Simulation summary

formula, case, method, remark, result
"isolated Mn atom on substrate-free 1H-MoSe2 single layer with a through-thickness Se divacancy, one Se atom missing from each face at the same lateral site", -, RPBE on r2SCAN+rVV10 geometries, the same calculation in r2SCAN+rVV10 missed its lab check, "maximum binding energy over all sites, relative to the free atom (positive = bound) 2.39 eV; energy at the most stable site relative to an adatom on the pristine sheet -2.22 eV"
one Pt atom on free-standing monolayer 1T-PtSe2 with one Pt vacancy, -, RPBE on r2SCAN+rVV10 geometries, "not checked against measurements; a trap on the path costs more to leave; from below, a trap on the path costs more to leave", "top-to-bottom penetration barrier (Eb) from the as-landed adsorbed state 0.08 eV; energy barrier for penetration through the sheet from below, measured from the landing site 2.00 eV"
Pt-substituted Cu(111) with 25% Pt in the first atomic layer, -, RPBE, the added element's arrangement is assumed, work function φ 4.83 eV
"substrate-free ZrO2 film with a thickness of 3 cation layers, cut parallel to the (001) plane of the polar Pca21 crystal", "polar axis c, bare, faces named by its polarization as cut", r2SCAN+rVV10, "not checked against measurements; the film left that phase as it relaxed, and what it became depends on the search", slab energy in excess of the bulk crystal divided by the total area of both surfaces 1.683 J m⁻²; ΔE_tot w.r.t. the bulk P21/c phase 969.3 meV per cation; E_vac(P+ face) − E_vac(P− face) -0.02 eV
CH3CH2C adsorbed on Al-terminated Al3Ti(110), -, r2SCAN+rVV10//rev-vdW-DF2, the same calculation in rev-vdW-DF2 missed its lab check, "E_f (vs. CH4(g), H2(g)) 2.79 eV"
"TiSi2 (Strukturbericht C54), (011) twin boundary, Mn on Ti site", "one solute atom per 1.13 nm², with a the shortest axis and c the longest", RPBE, not checked against measurements, solute segregation energy to the energetically preferred site from a substitutional site in bulk TiSi2 (negative if bound) 0.00 eV
the reaction Al(Me-amd)* → Al* + Me-amd* on Al-terminated θ-CuAl2(001) precovered with 10.9 Al per nm², "1.46 nm² cell, Me-amd: N,N'-dimethylacetamidinate", optB88-vdW//rev-vdW-DF2, the same calculation in rev-vdW-DF2 missed its lab check on clean surfaces' barriers; the surface itself rearranges; the saddle has no imaginary mode on a rigid slab, "intrinsic activation energy of the surface step, from the adsorbed reactant 0.61 eV"
gas-phase reaction In(OtBu)3 + H2S → In(OtBu)2(SH) + tBuOH, -, ωB97M-V//PBE0-D3(BJ), not checked against measurements, "ΔH_rxn at 298 K -52.5 kJ/mol; ΔG (298 K, 1 bar) -64 kJ/mol; ΔG (500 K, 1 bar) -75 kJ/mol; ΔG (700 K, 1 bar) -86 kJ/mol"
decomposition of surface-bound H2 to 2 surface-bound hydrogen atoms on Rh(211) already carrying 15.0 H per nm², 1.07 nm² cell, harmonic transition-state theory on r2SCAN+rVV10//rev-vdW-DF2, the same calculation in rev-vdW-DF2 missed its lab check on clean surfaces' barriers; getting through the layer probably has a higher barrier; the slab's lower magnetic state isn't used, "base-10 logarithm of the per-site reverse rate constant in s⁻¹ at 300 °C and unit coverages 7.7; log₁₀ of the reaction probability per gas-surface collision at 300 °C, without blocking by the layer 0.0"
an O vacancy with added S near the interface of amorphous Al2O3 on amorphous InGa3Zn2O8, 0.3 Å into the amorphous InGa3Zn2O8 from interface 1, r2SCAN, one site in one model; the glass itself may hold the carrier; includes a wider rearrangement of the stack; the same calculation in HSE06 missed its lab check, +2/0 CTL referenced to the VBM of amorphous InGa3Zn2O8 0.68 eV
a free-standing (001) film of 4 cation layers cut from polar orthorhombic (Pca21) Hf0.5Zr0.5O2, "polar axis c, Hf and Zr in alternate planes, 1×2 cell, with 1 × (O²⁻ added on the positive face and O²⁻ taken off on the negative face) per 53 Å² cell", r2SCAN+rVV10, not checked against measurements; it may have no barrier to the lower form; only metastable; the k-mesh can miss a band edge, IE (positive polar face) 7.93 eV; IE of the P⁻ face 7.21 eV; electron affinity E_vac − EC on the side with positive bound polarization charge 4.19 eV; electron affinity of the negative polar surface 3.46 eV; computed band-gap energy (counting any surface states) 3.75 eV
pair of neutral Ba and La atoms in vacuum, "lowest electronic state found, head-on collision, by centre-of-mass energy", scalar-relativistic LDA, not checked against measurements, minimum internuclear distance at a collision energy of 1 eV 2.289 angstrom; minimum internuclear distance at a collision energy of 3 eV 2.165 angstrom; minimum internuclear distance at a collision energy of 10 eV 1.938 angstrom; minimum internuclear distance at a collision energy of 30 eV 1.672 angstrom; minimum internuclear distance at a collision energy of 100 eV 1.341 angstrom; minimum internuclear distance at a collision energy of 300 eV 1.026 angstrom
gas-phase dissociative ionization e⁻ + SiMe2(iBu) → SiMe2 + iBu⁺ (rearranged) + 2 e⁻, -, r2SCAN-D4//ωB97X-D3(BJ), not checked against measurements, thermochemical reaction threshold ΔE(0 K) 9.13 eV
dissociation of adsorbed CH2C into adsorbed CH2 and adsorbed C on the Si-terminated (112) surface of tetragonal WSi2, -, rev-vdW-DF2, the saddle has no imaginary mode on a rigid slab; the saddle is mainly another motion than the bond's breaking, d(C–C) at the saddle point for the bond being cleaved 2.54 angstrom; net Bader charge of the adsorbate at the transition state -2.87 e; ZPE difference between transition state and initial state -0.08 eV
clean Ru(0001), "reaction Ru(tmm)(CO)3 → Ru(tmm)(CO)3* (between the inhibitors; Ru(tmm)(CO)3 = tricarbonyl(trimethylenemethane)ruthenium) at a full inhibitor layer of (dimethylamino)trimethylsilane (bound by SiMe3(NMe2) → SiC5H14N* + ½ H2; 1.9 per nm²), 1.57 nm² cell", rev-vdW-DF2//r2SCAN+rVV10, "not checked against measurements; the inhibitors move aside, over an unknown barrier", "reaction energy with the products still adsorbed, referenced to the separated reactants -1.57 eV"
amorphous GaZnO_x (Ga/Zn = 1/1), "Ga atom (neighbours O at 1.78, 1.86, 1.90 and 1.91 Å; nearest metal Ga at 2.76 Å; 4.15 Å from the defect) at an O vacancy (charge +1; the missing O was bonded to 1 Ga and 3 Zn; nearest metals Zn at 1.9 Å, Zn at 1.9 Å, Ga at 2.0 Å, Zn at 2.1 Å and Zn at 3.7 Å)", LAK on r2SCAN geometries, not checked against measurements; a learned potential made the glass; the isotropic part lacks core polarization; this form is never the stable one in HSE06, isotropic hyperfine parameter for ⁶⁹Ga 137 MHz; ⁶⁹Ga principal HFCC (smallest in magnitude) 131 MHz; gallium-69 principal hyperfine parameter A of intermediate magnitude 132 MHz; gallium-69 principal hyperfine parameter A of largest magnitude 147 MHz